transition-state theory with Eckart tunneling on ωB97M-V//ωB97X-D3(BJ) (ωB97X-V for some structures) predicts that vapor-phase NH$_3$ addition to WOF$_4$ producing W(NH$_2$)(OH)F$_4$ (remark: not checked against measurements; may be far slower at low pressure) has a log10 of the per-collision reaction probability at 100 °C in the high-pressure limit of -18.8, a log10 of the per-collision reaction probability at 200 °C in the high-pressure limit of -15.7, a log10 of the per-collision reaction probability at 300 °C in the high-pressure limit of -13.6 and a log10 of the per-collision reaction probability at 400 °C in the high-pressure limit of -12.2.
transition-state theory with Eckart tunneling on ωB97M-V//ωB97X-D3(BJ) gives the gas-phase reaction HfI4 + cyclo[NHSiH2NHSiH2] → Hf(NHSiH2NHSiH2I)I3 (second reactant: a molecular model of a silazane ring of two Si; surface modeled: silicon nitride) (remark: not checked against measurements; a structure keeps a stray imaginary mode; overstated, as the saddle lies below the reactants) a log10 of the per-collision reaction probability at 100 °C in the high-pressure limit of -3.7, a log10 of the per-collision reaction probability at 200 °C in the high-pressure limit of -4.1, a log10 of the per-collision reaction probability at 300 °C in the high-pressure limit of -4.4 and a log10 of the per-collision reaction probability at 400 °C in the high-pressure limit of -4.5.
transition-state theory with Eckart tunneling on ωB97M-V//ωB97X-D3(BJ) gives the bimolecular gas-phase exchange TiCl$_4$ + SiH(CH$_3$)$_3$ → TiHCl$_3$ + SiCl(CH$_3$)$_3$ (remark: not checked against measurements) a log10 of the per-collision reaction probability at 100 °C in the high-pressure limit of -18.6, a log10 of the per-collision reaction probability at 200 °C in the high-pressure limit of -15.7, a log10 of the per-collision reaction probability at 300 °C in the high-pressure limit of -13.8 and a log10 of the per-collision reaction probability at 400 °C in the high-pressure limit of -12.4.
transition-state theory with Eckart tunneling on ωB97M-V//ωB97X-D3(BJ) predicts that gas-phase protolytic ligand exchange between IrF$_6$ and HN(CH$_3$)$_2$ forming Ir(N(CH$_3$)$_2$)F$_5$ and HF (remark: this method missed its lab check on rates; needs a change of spin, so may be far slower; strong spin-orbit coupling is left out) has a log10 of the reaction probability per collision (100 °C, quartet path, high-pressure limit) of -3.5, a log10 of the reaction probability per collision (200 °C, quartet path, high-pressure limit) of -3.4, a log10 of the reaction probability per collision (300 °C, quartet path, high-pressure limit) of -3.3 and a log10 of the reaction probability per collision (400 °C, quartet path, high-pressure limit) of -3.2.
transition-state theory on HSE06-D3(BJ)//r2SCAN+rVV10 gives the reaction O-H* + Ti(NMe2)4 → O-Ti(NMe2)3* + HNMe2 (Ti(NMe2)4 = tetrakis(dimethylamido)titanium) on amorphous TiO$_2$ surface bearing 4.1 OH groups per nm² (1.46 nm² supercell, gas pressure 10 Pa) (remark: r2SCAN+rVV10 missed its lab check on sticking probabilities; an upper limit; no saddle was found; one patch of a glass that a learned potential made) a log10 of the reactive uptake coefficient at 250 °C of 0.0.
transition-state theory on rev-vdW-DF2//r2SCAN+rVV10 predicts that the reaction MoCl5 → MoCl4* + Cl* at a full inhibitor layer of trimethylamine (bound by NMe3 → C3H8N* + ½ H2; 3.4 per nm²), less one molecule per cell, on W(110) (clean surface) (1.48 nm² supercell, gas pressure 10 Pa) (remark: not checked against measurements; an unconfirmed saddle; with estimated vibrations) has a log10 of the reactive uptake coefficient at 400 °C of 0.0.
transition-state theory with Eckart tunneling on ωB97M-V//ωB97X-D3(BJ) gives the gas-phase reaction HfCl4 + Si(OH)2(OSiH3)2 → Hf(OSi(OH)(OSiH3)2)Cl3 + HCl (second reactant: a molecular model of a geminal silanol; surface modeled: silica) (remark: not checked against measurements; another of the model's groups binds in the highest saddle, which may lie too low; overstated, as the saddle lies below the reactants) a log10 of the per-collision reaction probability at 100 °C in the high-pressure limit of -3.4, a log10 of the per-collision reaction probability at 200 °C in the high-pressure limit of -4.2, a log10 of the per-collision reaction probability at 300 °C in the high-pressure limit of -4.7 and a log10 of the per-collision reaction probability at 400 °C in the high-pressure limit of -5.0.
transition-state theory with Eckart tunneling on ωB97M-V//ωB97X-D3(BJ) predicts that the gas-phase protolysis Rh(CH2CHCHCH2)Cp + N2H4 → Rh(CH2CHCHCH2)(NH2NH) + CpH (remark: this method missed its lab check on rates) has a log10 of the per-collision reaction probability at 100 °C in the high-pressure limit of -26.4, a log10 of the per-collision reaction probability at 200 °C in the high-pressure limit of -22.1, a log10 of the per-collision reaction probability at 300 °C in the high-pressure limit of -19.2 and a log10 of the per-collision reaction probability at 400 °C in the high-pressure limit of -17.2.
transition-state theory with Eckart tunneling on ωB97M-V//ωB97X-D3(BJ) gives the gas-phase reaction HfCp2Cl2 + SiH(OSiH3)3 → Hf(Si(OSiH3)3)Cp2Cl + HCl (second reactant: a molecular model of a hydride; surface modeled: silica) (remark: not checked against measurements) a log10 of the per-collision reaction probability at 100 °C in the high-pressure limit of -35.2, a log10 of the per-collision reaction probability at 200 °C in the high-pressure limit of -29.3, a log10 of the per-collision reaction probability at 300 °C in the high-pressure limit of -25.4 and a log10 of the per-collision reaction probability at 400 °C in the high-pressure limit of -22.7.
transition-state theory with Eckart tunneling on ωB97M-V//ωB97X-D3(BJ) predicts that the gas-phase reaction Rh(Me-amd)(CO)$_2$ + HCl → RhH(Me-amd)Cl(CO)$_2$ (Me-amd: N,N'-dimethylacetamidinate) (remark: this method missed its lab check on rates; may be far slower at low pressure) has a log10 of the per-collision reaction probability at 100 °C in the high-pressure limit of -14.3, a log10 of the per-collision reaction probability at 200 °C in the high-pressure limit of -12.3, a log10 of the per-collision reaction probability at 300 °C in the high-pressure limit of -10.9 and a log10 of the per-collision reaction probability at 400 °C in the high-pressure limit of -9.9.
transition-state theory with Eckart tunneling on ωB97M-V//ωB97X-D3(BJ) gives the gas-phase reaction Hf(CH3)2Cp2 + Si(OH)(OSiH3)3 → Hf(CH3)Cp2(OH) + Si(CH3)(OSiH3)3 (second reactant: a molecular model of a lone silanol; surface modeled: silica) (remark: not checked against measurements) a log10 of the per-collision reaction probability at 100 °C in the high-pressure limit of -17.3, a log10 of the per-collision reaction probability at 200 °C in the high-pressure limit of -15.7, a log10 of the per-collision reaction probability at 300 °C in the high-pressure limit of -14.7 and a log10 of the per-collision reaction probability at 400 °C in the high-pressure limit of -13.9.
transition-state theory with Eckart tunneling on ωB97M-V//ωB97X-D3(BJ) predicts that the gas-phase protolysis Zn(C2H5)2 + HCOOH → Zn(C2H5)(HCOO) + C2H6 (remark: this method missed its lab check on rates) has a log10 of the per-collision reaction probability at 100 °C in the high-pressure limit of -5.4, a log10 of the per-collision reaction probability at 200 °C in the high-pressure limit of -5.4, a log10 of the per-collision reaction probability at 300 °C in the high-pressure limit of -5.5 and a log10 of the per-collision reaction probability at 400 °C in the high-pressure limit of -5.5.
transition-state theory on HSE06-D3(BJ)//r2SCAN+rVV10 predicts that the reaction N-H* + MoO2(acac)2 → N-MoO2(acac)* + Hacac (MoO2(acac)2 = bis(acetylacetonato)dioxomolybdenum) on AlN(0001) with 3/4 ML NH$_2$ and 1/4 ML NH$_3$ on the top-layer Al atoms (1.00 nm² supercell, gas pressure 10 Pa) (remark: r2SCAN+rVV10 missed its lab check on sticking probabilities; a higher saddle may lie on the way; an unconfirmed saddle; an upper limit; from a constrained structure, not a true saddle; the polar slab has an unscreened field) has a log10 of the reactive uptake coefficient at 250 °C of -13.5.
transition-state theory on rev-vdW-DF2//r2SCAN+rVV10 predicts that the reaction [C2H5O]* + MoCl5 → Cl* + [C2H5O]MoCl4 at a full inhibitor layer of ethanol (bound by EtOH → C2H5O* + ½ H2; 5.7 per nm²) on Ru(0001) (clean surface) (1.57 nm² supercell, gas pressure 10 Pa) (remark: not checked against measurements; a lower path may exist; from a constrained structure, not a true saddle; the products lie above the transition state; the top may be a constrained point on the way into the layer; with estimated vibrations) has a log10 of the reactive uptake coefficient at 400 °C of -2.6.
transition-state theory with Eckart tunneling on ωB97M-V//ωB97X-D3(BJ) gives the gas-phase ligand exchange Ir(acac)(CO)2 + Al(CH3)3 → Ir(CH3)(CO)2 + Al(acac)(CH3)2 (acac: acetylacetonate) (remark: not checked against measurements; overstated, as the saddle lies below the reactants) a log10 of the per-collision reaction probability at 100 °C in the high-pressure limit of -4.6, a log10 of the per-collision reaction probability at 200 °C in the high-pressure limit of -4.9, a log10 of the per-collision reaction probability at 300 °C in the high-pressure limit of -5.0 and a log10 of the per-collision reaction probability at 400 °C in the high-pressure limit of -5.1.
transition-state theory on HSE06-D3(BJ)//r2SCAN+rVV10 gives the reaction MoCl4* + H2 → MoHCl3* + HCl on amorphous SiO$_2$ surface of 4.1 OH/nm² carrying the O-MoCl$_4$* product of the MoCl$_5$ step O-H* + MoCl$_5$ → O-MoCl$_4$* + HCl (1.45 nm² supercell, gas pressure 10 Pa) (remark: not checked against measurements; from a constrained structure, not a true saddle; one patch of a glass that a learned potential made; the precursor's own reaction is doubtful; the slab has a lower form; with estimated vibrations) a log10 of the reactive uptake coefficient at 250 °C of -8.3.
transition-state theory with Eckart tunneling on ωB97M-V//ωB97X-D3(BJ) predicts that the gas-phase ligand exchange MoBr4 + SiH2Cl2 → MoBr3Cl + SiH2BrCl (remark: not checked against measurements) has a log10 of the per-collision reaction probability at 100 °C in the high-pressure limit of -16.5, a log10 of the per-collision reaction probability at 200 °C in the high-pressure limit of -14.1, a log10 of the per-collision reaction probability at 300 °C in the high-pressure limit of -12.4 and a log10 of the per-collision reaction probability at 400 °C in the high-pressure limit of -11.3.
transition-state theory with Eckart tunneling on ωB97M-V//ωB97X-D3(BJ) predicts that the bimolecular gas-phase exchange Si(CH$_3$)$_4$ + AlH$_3$ → SiH(CH$_3$)$_3$ + AlH$_2$(CH$_3$) (remark: not checked against measurements) has a log10 of the per-collision reaction probability at 100 °C in the high-pressure limit of -17.3, a log10 of the per-collision reaction probability at 200 °C in the high-pressure limit of -14.6, a log10 of the per-collision reaction probability at 300 °C in the high-pressure limit of -12.8 and a log10 of the per-collision reaction probability at 400 °C in the high-pressure limit of -11.6.
transition-state theory on r2SCAN+rVV10 gives the reaction MoCl5 → MoCl4* + Cl* at a full inhibitor layer of 1,2,4-triazole (bound by triazole → C2H3N3*; 2.6 per nm²) on Mo(110) (clean surface) (1.54 nm² supercell, gas pressure 10 Pa) (remark: not checked against measurements; an upper limit; with estimated vibrations) a log10 of the reactive uptake coefficient at 400 °C of 0.0.
transition-state theory on rev-vdW-DF2//r2SCAN+rVV10 gives the reaction [C2H5O]* + MoF6 → F* + [C2H5O]MoF5 at a full inhibitor layer of ethanol (bound by EtOH → C2H5O* + ½ H2; 6.7 per nm²) on bare TiN(100) (1.78 nm² cell, gas at 10 Pa) (remark: not checked against measurements; each molecule is taken to wait as the bound ion; from a constrained structure, not a true saddle; with estimated vibrations) a log10 of the reactive uptake coefficient at 400 °C of -8.5.
transition-state theory with Eckart tunneling on ωB97M-V//ωB97X-D3(BJ) predicts that the gas-phase reaction of RhCl(CO)$_2$ with SiH$_4$ giving the oxidative-addition product RhH(SiH$_3$)Cl(CO)$_2$ (remark: this method missed its lab check on rates; in ωB97M-V at 300 °C it's limited by collisions, so only an upper bound; a lower saddle may exist; overstated, as the saddle lies below the reactants; may be far slower at low pressure) has a log10 of the per-collision reaction probability at 100 °C in the high-pressure limit of 0.0, a log10 of the per-collision reaction probability at 200 °C in the high-pressure limit of 0.0, a log10 of the per-collision reaction probability at 300 °C in the high-pressure limit of 0.0 and a log10 of the per-collision reaction probability at 400 °C in the high-pressure limit of -0.1.
transition-state theory on r2SCAN+rVV10 gives the reaction MoO2Cl2 → MoO2Cl* + Cl* at a full inhibitor layer of pyridine (bound by pyridine → C5H4N* + H*; 3.8 per nm²), less one molecule per cell, on clean (001) surface of C54-type TiSi$_2$ (1.57 nm² supercell, gas pressure 10 Pa) (remark: not checked against measurements; from a constrained structure, not a true saddle; the slab has a lower form; with estimated vibrations) a log10 of the reactive uptake coefficient at 400 °C of 0.0.
transition-state theory with Eckart tunneling on ωB97M-V//ωB97X-D3(BJ) gives the bimolecular gas-phase exchange SiH(CH$_3$)$_3$ + Zn(C$_2$H$_5$)$_2$ → SiH(CH$_2$CH$_3$)(CH$_3$)$_2$ + Zn(C$_2$H$_5$)(CH$_3$) (remark: not checked against measurements) a log10 of the per-collision reaction probability at 100 °C in the high-pressure limit of -32.5, a log10 of the per-collision reaction probability at 200 °C in the high-pressure limit of -27.0, a log10 of the per-collision reaction probability at 300 °C in the high-pressure limit of -23.3 and a log10 of the per-collision reaction probability at 400 °C in the high-pressure limit of -20.7.
transition-state theory with Eckart tunneling on ωB97M-V//ωB97X-D3(BJ) gives the gas-phase conversion of AlH(CH$_3$)$_2$ to AlH(SiCl$_3$)(CH$_3$) via silylation by Si$_2$Cl$_6$ with release of SiCl$_3$CH$_3$ (remark: not checked against measurements) a log10 of the per-collision reaction probability at 100 °C in the high-pressure limit of -19.6, a log10 of the per-collision reaction probability at 200 °C in the high-pressure limit of -16.8, a log10 of the per-collision reaction probability at 300 °C in the high-pressure limit of -15.0 and a log10 of the per-collision reaction probability at 400 °C in the high-pressure limit of -13.6.